Computed values

Q: What does PBEsol on HSE06 geometries give for Fe on Ga's site with added H (charge +1; spin moment 5 μB; 1.6 Å into the amorphous InGaZnO4 from the interface; nearest its centre are Zn at 1.5 Å, O at 1.6 Å and O at 2.0 Å) in a stack of all-amorphous Al2O3-on-InGaZnO4 stack (remark: atoms' shifts narrowly missed their lab check; one small model of the interface)?
A: The Zn 2p ΔBE due to the defect (initial state, single atom, r = 1.5 Å from the defect centre) is 0.49 eV, the O 1s ΔBE due to the defect (initial state, single atom, r = 1.6 Å from the defect centre) is 1.64 eV, the O 1s ΔBE due to the defect (initial state, single atom, r = 2.0 Å from the defect centre) is 0.44 eV, the O 1s ΔBE due to the defect (initial state, single atom, r = 2.1 Å from the defect centre) is 0.67 eV, the O 1s ΔBE due to the defect (initial state, single atom, r = 2.2 Å from the defect centre) is 0.33 eV and the O 1s ΔBE due to the defect (initial state, single atom, r = 2.7 Å from the defect centre) is 0.48 eV.